First-principles data

NaLiSc2Te4 (I-4) / HSE / theoretical Eg: 2.7 eV
InAlS2 (P-1) / GGA-PBEsol / directionally averaged hole effective mass (harmonic mean): 0.502 m0 / GH: 11.49 GPa / Hill-averaged Young's modulus: 29.67 GPa / ν_VRH: 0.291 / longitudinal acoustic velocity (polycrystalline average): 3.256 km s⁻¹
TaNb3C2N2 (P-6m2) / DFT-LDA / DOS near EF (about ±0.2 eV): 0.415 states/eV per atom
monoclinic Sr2Ca4Te5Se (C2/m) / GGA-PBEsol / E_f: -1.7 eV per atom